Computed values

| compound | symmetry | system | method | remark | result |
|---|---|---|---|---|---|
| the Al vacancy on Al/Cu-terminated D513 Cu2Al3(10-10) | - | ideal cut, lowest-energy termination | PBEsol + transition-state theory with r2SCAN vibrations | the same calculation in r2SCAN missed its lab check on pure metals' adatoms; its lowest form is Cu vacancy plus Cu on Al's site; a lower form of the defect may exist; this ideal face wouldn't be stable in equilibrium | log10 of the defect's own diffusion coefficient in cm²/s at 300 °C (along [010]) -12.6; log10 of the surface mass-transport diffusivity δD in cm³/s at 100 °C (along [010], stoichiometric crystal) -31.1; log10 of the surface mass-transport diffusivity δD in cm³/s at 300 °C (along [010], stoichiometric crystal) -23.6; log10 of the surface mass-transport diffusivity δD in cm³/s at 400 °C (along [010], stoichiometric crystal) -21.5 |
| AlHf | Cmcm | Al vacancy | RPBE + transition-state theory with r2SCAN vibrations | the same calculation in r2SCAN missed its lab check on diffusion in compounds | log10 of the defect's own diffusion coefficient in cm²/s at 300 °C (along a) -15.4 |
| Si adatom on the Si-terminated (011) surface of MnP-type RhSi | - | most stable bulk-truncated termination | r2SCAN + transition-state theory with r2SCAN vibrations | this method missed its lab check on pure metals' adatoms | log10 of the defect's own diffusion coefficient in cm²/s at 300 °C (across [100]) -9.8; log10 of the surface mass-transport diffusivity δD in cm³/s at 100 °C (across [100], stoichiometric crystal) -26.5; log10 of the surface mass-transport diffusivity δD in cm³/s at 300 °C (across [100], stoichiometric crystal) -20.8; log10 of the surface mass-transport diffusivity δD in cm³/s at 400 °C (across [100], stoichiometric crystal) -19.2 |
| the La adatom on Si-terminated ThSi2-type LaSi2(101) | - | ideal cut | r2SCAN + transition-state theory with r2SCAN vibrations | this method missed its lab check on pure metals' adatoms; its lowest form is Si vacancy plus Si adatom plus La adatom; a lower path may exist; a lower form of the defect may exist; another, rearranged cut of this plane is lower; this ideal face wouldn't be stable in equilibrium | log10 of the defect's own diffusion coefficient in cm²/s at 300 °C (across [010]) -23.0 |
| titanium disilicide | Fddd | interstitial Ti, axes labelled so that c > b > a | RPBE + transition-state theory with r2SCAN vibrations | the same calculation in r2SCAN missed its lab check on diffusion in compounds | log10 of the defect's own diffusion coefficient in cm²/s at 300 °C (along c) -9.2 |
| the Cu adatom on Al-terminated C2/m CuAl(11-1) | - | top atoms shifted to the lowest form found in the cut's own cell, cell with β = 125° | RPBE + transition-state theory with r2SCAN vibrations | the same calculation in r2SCAN missed its lab check on pure metals' adatoms; its lowest form is Cu on Al's site plus Al adatom; a lower form of the defect may exist; this form of the face wouldn't be stable in equilibrium; the path runs obliquely to this direction | log10 of the defect's own diffusion coefficient in cm²/s at 300 °C (along [1-10]) -6.1; log10 of the surface mass-transport diffusivity δD in cm³/s at 100 °C (along [1-10], stoichiometric crystal) -22.6; log10 of the surface mass-transport diffusivity δD in cm³/s at 300 °C (along [1-10], stoichiometric crystal) -18.2; log10 of the surface mass-transport diffusivity δD in cm³/s at 400 °C (along [1-10], stoichiometric crystal) -16.9 |
| Al atom adsorbed on Al–Zr-terminated L12-Al₃Zr(100) | - | most stable bulk-truncated termination | RPBE + transition-state theory with r2SCAN vibrations | the same calculation in r2SCAN missed its lab check on pure metals' adatoms | log10 of the defect's own diffusion coefficient in cm²/s at 300 °C -5.2; log10 of the surface mass-transport diffusivity δD in cm³/s at 100 °C (stoichiometric crystal) -26.8; log10 of the surface mass-transport diffusivity δD in cm³/s at 300 °C (stoichiometric crystal) -20.6; log10 of the surface mass-transport diffusivity δD in cm³/s at 400 °C (stoichiometric crystal) -18.9 |
| hafnium disilicide | Cmcm | Si vacancy | r2SCAN + transition-state theory with r2SCAN vibrations | this method missed its lab check on diffusion in compounds | log10 of the defect's own diffusion coefficient in cm²/s at 300 °C (along b) -16.5 |
| the Si adatom on Si-terminated CuAl2-type Ta2Si(211) | - | top atoms shifted to the lowest form found in the cut's own cell | RPBE + transition-state theory with r2SCAN vibrations | the same calculation in r2SCAN missed its lab check on pure metals' adatoms; a lower path may exist; this form of the face wouldn't be stable in equilibrium | log10 of the defect's own diffusion coefficient in cm²/s at 300 °C (across [-111]) -15.9 |
| Al₂Ca | Fd3̄m | interstitial Ca | r2SCAN + transition-state theory with r2SCAN vibrations | this method missed its lab check on diffusion in compounds; its lowest form is Ca on Al's site plus Al interstitial; a lower path may exist | log10 of the defect's own diffusion coefficient in cm²/s at 300 °C -11.6 |
| Al adatom on the Al/Rh-terminated (110) surface of CsCl-type RhAl | - | without surface reconstruction | PBEsol + transition-state theory with r2SCAN vibrations | the same calculation in r2SCAN missed its lab check on pure metals' adatoms | log10 of the defect's own diffusion coefficient in cm²/s at 300 °C (across [001]) -9.0; log10 of the surface mass-transport diffusivity δD in cm³/s at 100 °C (across [001], stoichiometric crystal) -32.3; log10 of the surface mass-transport diffusivity δD in cm³/s at 300 °C (across [001], stoichiometric crystal) -24.7; log10 of the surface mass-transport diffusivity δD in cm³/s at 400 °C (across [001], stoichiometric crystal) -22.5 |
| Si surface vacancy on CsCl-structured RuSi(211) with mixed Ru–Si termination | - | without surface reconstruction | PBEsol + transition-state theory with r2SCAN vibrations | the same calculation in r2SCAN missed its lab check on pure metals' adatoms; this ideal face wouldn't be stable in equilibrium | log10 of the defect's own diffusion coefficient in cm²/s at 300 °C (along [01-1]) -14.1; log10 of the surface mass-transport diffusivity δD in cm³/s at 100 °C (along [01-1], stoichiometric crystal) -55.4; log10 of the surface mass-transport diffusivity δD in cm³/s at 300 °C (along [01-1], stoichiometric crystal) -39.7; log10 of the surface mass-transport diffusivity δD in cm³/s at 400 °C (along [01-1], stoichiometric crystal) -35.3 |
| Zr vacancy on Si-terminated C49 ZrSi2(130) | - | most stable bulk-truncated termination | PBEsol + transition-state theory with r2SCAN vibrations | the same calculation in r2SCAN missed its lab check on pure metals' adatoms; its lowest form is Si vacancy plus Zr vacancy plus Si adatom; a lower path may exist; a lower form of the defect may exist; this ideal face wouldn't be stable in equilibrium | log10 of the defect's own diffusion coefficient in cm²/s at 300 °C (along [001]) -24.1; log10 of the surface mass-transport diffusivity δD in cm³/s at 100 °C (along [001], stoichiometric crystal) -50.3; log10 of the surface mass-transport diffusivity δD in cm³/s at 300 °C (along [001], stoichiometric crystal) -36.0; log10 of the surface mass-transport diffusivity δD in cm³/s at 400 °C (along [001], stoichiometric crystal) -32.1 |
| Si surface vacancy on FeB-structured HfSi(001) with mixed Hf–Si termination | - | most stable bulk-truncated termination | RPBE + transition-state theory with r2SCAN vibrations | the same calculation in r2SCAN missed its lab check on pure metals' adatoms; this ideal face wouldn't be stable in equilibrium | log10 of the defect's own diffusion coefficient in cm²/s at 300 °C (along [010]) -19.4; log10 of the surface mass-transport diffusivity δD in cm³/s at 100 °C (along [010], stoichiometric crystal) -57.1; log10 of the surface mass-transport diffusivity δD in cm³/s at 300 °C (along [010], stoichiometric crystal) -40.2; log10 of the surface mass-transport diffusivity δD in cm³/s at 400 °C (along [010], stoichiometric crystal) -35.5 |
| Ru2Al3 | I4/mmm | interstitial Ru | r2SCAN + transition-state theory with r2SCAN vibrations | this method missed its lab check on diffusion in compounds; a lower path may exist; uses lower magnetic states in which it wasn't relaxed | log10 of the defect's own diffusion coefficient in cm²/s at 300 °C (along c) -5.3 |
| rhodium metal | Fm3̄m | bound pair of Rh vacancies | PBEsol + transition-state theory with r2SCAN vibrations | the same calculation in r2SCAN missed its lab check on diffusion in compounds, but not in pure metals | log10 of the defect's own diffusion coefficient in cm²/s at 300 °C -11.7 |
| the Ni adatom on Al/Ni-terminated D513 Ni2Al3(01-11) | - | ideal cut, lowest-energy termination | PBEsol + transition-state theory with r2SCAN vibrations | the same calculation in r2SCAN missed its lab check on pure metals' adatoms; a lower form of the defect may exist; this ideal face wouldn't be stable in equilibrium | log10 of the defect's own diffusion coefficient in cm²/s at 300 °C (along [100]) -12.2; log10 of the surface mass-transport diffusivity δD in cm³/s at 100 °C (along [100], stoichiometric crystal) -43.6; log10 of the surface mass-transport diffusivity δD in cm³/s at 300 °C (along [100], stoichiometric crystal) -31.8; log10 of the surface mass-transport diffusivity δD in cm³/s at 400 °C (along [100], stoichiometric crystal) -28.5 |
| PdSi | Pnma | Pd-Si divacancy | RPBE + transition-state theory with r2SCAN vibrations | the same calculation in r2SCAN missed its lab check on diffusion in compounds; a lower path may exist | log10 of the defect's own diffusion coefficient in cm²/s at 300 °C (along c) -9.2 |
| calcium monosilicide | Cmcm | Ca vacancy | PBEsol + transition-state theory with r2SCAN vibrations | the same calculation in r2SCAN missed its lab check on diffusion in compounds | log10 of the defect's own diffusion coefficient in cm²/s at 300 °C (along c) -12.3 |
| Al₆Re | Cmcm | interstitial Al | RPBE + transition-state theory with r2SCAN vibrations | the same calculation in r2SCAN missed its lab check on diffusion in compounds | log10 of the defect's own diffusion coefficient in cm²/s at 300 °C (along c) -4.9 |